## amorphous phase of In-Ga-Zn-O with 1:4:1 cation stoichiometry, Zn atom (bonded to 4 O; 3.64 Å from the defect) at interstitial H (charge +1; as a hydroxyl; nearest metals Ga at 2.4 Å, Ga at 2.6 Å, In at 2.6 Å, Ga at 2.8 Å and Ga at 2.9 Å)
HSE06 on r2SCAN geometries results
remark: such values missed their lab check; a learned potential made the glass; includes a lasting rearrangement of the glass
C_Q (e²qQ/h) of ⁶⁷Zn: 21.8 MHz

## a-InGaZnO<sub>4</sub>, O atom (neighbours Ga at 1.81 Å (which has 4 O), Zn at 1.96 Å (4 O), In at 2.00 Å (4 O); 2.56 Å from the defect) at an O vacancy (charge +2; the missing O was bonded to 2 In and 1 Zn; nearest metals In at 2.0 Å, In at 2.1 Å, Zn at 2.8 Å, Zn at 3.5 Å and Ga at 3.6 Å)
r²SCAN results
remark: such values missed their lab check; a learned potential made the glass; includes a lasting rearrangement of the glass; the sign means little, as η is near 1
oxygen-17 quadrupolar coupling C_Q: 5.45 MHz
quadrupolar asymmetry: 0.98

## the reaction Al(N(CH3)2)2(acac)* → Al(N(CH3)2)2* + acac* on Al/Sc-terminated Al3Sc(111), acac: acetylacetonate
harmonic transition-state theory on RPBE//rev-vdW-DF2 results
remark: DFT didn't follow the whole path
lg(k<sub>rev</sub>/s⁻¹) at 300 °C, site-normalised, unit coverages: 0.1
common logarithm of the reaction probability per molecule striking the surface from the gas at 300 °C: -18.3

## Ru (P6<sub>3</sub>/mmc), Si solute atom at an Ru lattice site near the I1 SF on (0001)
PBEsol on r2SCAN geometries results
remark: not checked against measurements
E<sub>seg</sub> at the site nearest the fault plane, negative for binding: -0.205 eV
segregation energy at the lowest-energy site near the fault (negative = bound): -0.204 eV

## free-standing (0001) film of 4 cation layers cut from hexagonal (P-3m1) La2O3, Miller indices referred to a 3.9 × 3.9 × 6.1 Å cell, 2×2 surface cell, 5 H<sub>2</sub>O adsorbed per 53 Å² cell on each surface
LDA on r2SCAN+rVV10 geometries results
remark: the same calculation in r2SCAN+rVV10 missed its lab check; the film left that phase as it relaxed, and what it became depends on the search; the phase may yet survive in DFT
total-energy change on adsorption per H<sub>2</sub>O added to the pristine slab (negative if stabilizing): -1.580 eV

## clean Si(111)-2×2 with adatoms, band of the rock of SiH2 bonded to C and Si (mixed with the motion of the slab's own bonds; one mode per cell) at the reacting site after the step SiH3CH3(g) → SiH2CH3* + H* (at an adatom and the nearest rest atom (bare Si and bare Si)), 1.5 nm² cell
GGA-PBEsol results
remark: the product may have lower forms
band position (harmonic approximation): 421 cm-1

## tungsten-doped β-Ga<sub>2</sub>O<sub>3</sub> (C2/m) at a doping level of 6.3×10²⁰ cm⁻³ (1.67% of the gallium sites), r2SCAN cell dimensions of the dopant-free crystal, periodic neutral dopants on 6-coordinate sites with O ligands, local point group m, spin-orbit effects excluded
r²SCAN results
remark: the same calculation in HSE06 missed its lab check; dopant states pin the Fermi level, so the carrier count is an estimate
Fermi energy referenced to the VBM: 3.392 eV
absorption-edge blueshift: 0.426 eV

## the gas-phase dissociative electron attachment e⁻ + PH2(NCO) → PH(NCO) + H⁻
CCSD(T)//ωB97X-D3(BJ) results
remark: not checked against measurements
thermodynamic threshold energy at 0 K: 2.52 eV

## otherwise Cl-covered Ge(001)-2×1, reaction SiH4(g) → SiH3* + H* (dissociative adsorption) at the two atoms of one dimer (bare Ge and bare Ge), 2.56 nm² cell
transition-state theory on r2SCAN+rVV10 results
remark: this method missed its lab check on barriers; the adsorbed state is at another site
log10 k (s⁻¹) for barrier crossing from the adsorbed state, 300 °C: 7.6
log10 k (s⁻¹) for barrier crossing from the adsorbed state, 400 °C: 8.5
log10 k (s⁻¹) for barrier crossing from the adsorbed state, 500 °C: 9.2

## gaseous cyclo[CH2CH2CH2CH2CH2CH2CHCH]
PBE0-D3(BJ) results
shortest C-H interatomic distance: 1.090 Å
longest bonded C-H distance: 1.10 Å
shortest C–C bond: 1.330 Å
maximum carbon–carbon bond distance: 1.54 Å

## single gas-phase pair of neutral P and Hf atoms, most stable electronic state found, E = 0 for the dissociated atoms
scalar-relativistic MP2 results
remark: not checked against measurements; lacks spin-orbit coupling, which matters here
interaction energy at a separation of 0.9 Å: 190.0 eV
interaction energy at a separation of 1 Å: 119.5 eV
interaction energy at a separation of 1.1 Å: 75.24 eV
interaction energy at a separation of 1.4 Å: 19.02 eV
interaction energy at a separation of 1.5 Å: 11.05 eV
interaction energy at a separation of 1.6 Å: 5.750 eV

## decomposition of surface-bound Al(CH<sub>3</sub>)Cl<sub>2</sub> to surface-bound Al(CH<sub>3</sub>)Cl and chlorine adatom on Mo(111)
RPBE//rev-vdW-DF2 results
remark: this method puts whole depositions too far uphill
ΔE<sub>r</sub> (each adsorbed species calculated separately): -0.10 eV

## W (Im-3m), Mo_W at the 71° mixed 1/2⟨111⟩ dislocation, 1/2⟨111⟩(110) slip system, dislocation line along ⟨111⟩, one defect every 8.2 Å along the dislocation
GGA-PBEsol results
remark: the same calculation in r2SCAN missed its lab check
defect–dislocation interaction energy, with attraction counted as positive: 0.12 eV

## wurtzite Al<sub>0.67</sub>Sc<sub>0.33</sub>N with 8.33% B on the cation sublattice, (0001) film, equibiaxial strain 0%, one SQS realization (Al<sub>28</sub>Sc<sub>16</sub>B<sub>4</sub>N<sub>48</sub>), single polarization domain
r²SCAN results
remark: the same calculation in r2SCAN+rVV10 missed its lab check
effective thin-film piezoelectric coefficient d<sub>33</sub>,f (substrate-clamped, along the surface normal): 10.39 pm/V

## gas-phase dissociation Hf(OMe)3(SMe)⁺ → Hf(OMe)3 + SMe⁺
ωB97M-V//ωB97X-D3(BJ) results
remark: not checked against measurements
fragmentation energy at 0 K: 5.09 eV

## α-Al2O3 (R-3c), Mg on Al's site next to interstitial H, charge +1, spin 1/2, about C1 symmetry, nucleus: Mg with 6 O at 1.89 to 2.22 Å, part of the defect, 3.34 Å from the atom with the most spin
HSE results
remark: this charge is never the stable one; the isotropic part lacks core polarization
isotropic HFCC of magnesium-25: 0.05 MHz
anisotropic ²⁵Mg hyperfine coupling constant b (A∥ = a + 2b): -0.11 MHz